{"formula": "LaCoAs", "sg": "I41md", "xc": "SCAN+rVV10", "average volume per atom [Å³ per atom]": 21.0}